ordered Na₀.₅Rb₀.₅Te₀.₅Se₀.₅ (P3m1, trigonal); r²SCAN+D3(BJ) (remark: doubtful: it includes the strain energy of another functional's geometry); ΔHf: -0.87 eV per atom